Calculated properties

Task: estimate the r2SCAN result for rhombohedral YSc₂AlN₄ (R3̄m) (biaxial ε∥ = +1.6%, (101̄0) plane).
Answer: minimum optical phonon frequency ω_min at the Γ point (imaginary modes negative) 117.7 1/cm

Task: estimate the PBEsol result for monoclinic Y₂PtGa₃ (Cm).
Answer: minimum optical phonon frequency ω_min at the Γ point (imaginary modes negative) 85.24 1/cm, electron-phonon coupling constant λ 0.418 and electron mean free path λ (300 K) 5.400 nm

Task: estimate the PET-OMat-S (machine-learned potential) result for trigonal MgCd₃S₄ (P3m1).
Answer: minimum optical phonon frequency ω_min at the Γ point (imaginary modes negative) 37.08 1/cm

Q: What does PET-MAD-S 1.6 (machine-learned potential) give for orthorhombic Hf₂AlSi₂ (Immm) (biaxial ε∥ = +1.6%, (010) plane)?
A: The minimum optical phonon frequency ω_min at the Γ point (imaginary modes negative) is 85.59 1/cm.

Q: What does r2SCAN give for hexagonal Ba₃Ca (P6̄m2)?
A: The minimum optical phonon frequency ω_min at the Γ point (imaginary modes negative) is 12.37 1/cm.

Task: estimate the SOGGA11 result for cubic TiMoNiAl (F4̄3m).
Answer: minimum optical phonon frequency ω_min at the Γ point (imaginary modes negative) 172.9 1/cm

Q: What does PET-OMat-S (machine-learned potential) give for triclinic Ag₂HgBr₂I₂ (P1)?
A: The minimum optical phonon frequency ω_min at the Γ point (imaginary modes negative) is 25.92 1/cm.

Task: estimate the SevenNet-l3i5 (machine-learned potential) result for hexagonal TiPt₂Ga (P6₃/mmc).
Answer: minimum optical phonon frequency ω_min at the Γ point (imaginary modes negative) 32.93 1/cm

Q: What does HISS give for monoclinic lead zirconate titanate 50/50 (Cm)?
A: The minimum optical phonon frequency ω_min at the Γ point (imaginary modes negative) is 36.55 1/cm.

Q: What does PET-MAD-S 1.6 (machine-learned potential) give for tetragonal CdZn₄Te₄S (I4̄)?
A: The minimum optical phonon frequency ω_min at the Γ point (imaginary modes negative) is 58.05 1/cm.

Task: estimate the BEEF-vdW result for tetragonal YCo₂Ge₂ (I4/mmm) (biaxial ε∥ = -3%, (001) plane).
Answer: minimum optical phonon frequency ω_min at the Γ point (imaginary modes negative) 144.4 1/cm

Task: estimate the PBEsol result for rhombohedral SrNiAgGa (R3m) (using the SrNiCuGa cell parameters).
Answer: minimum optical phonon frequency ω_min at the Γ point (imaginary modes negative) 95.99 1/cm

Task: estimate the HSE06 result for monoclinic HgIn₂PbBr₄ (C2/m).
Answer: minimum optical phonon frequency ω_min at the Γ point (imaginary modes negative) 17.23 1/cm

Q: What does PET-OMAD-S (machine-learned potential) give for tetragonal Pb₆CdSe₇ (I4/mmm)?
A: The minimum optical phonon frequency ω_min at the Γ point (imaginary modes negative) is -46.05 1/cm.

Q: What does PBEsol give for monoclinic KLi₂PO₃S (Cm)?
A: The minimum optical phonon frequency ω_min at the Γ point (imaginary modes negative) is 83.08 1/cm, the relative permittivity εr (electronic contribution, averaged over directions) is 3.050 and the directionally averaged long-wavelength refractive index is 1.746.

Q: What does PBEsol give for rhombohedral Y₂Si (R3̄m)?
A: The minimum optical phonon frequency ω_min at the Γ point (imaginary modes negative) is 134.9 1/cm.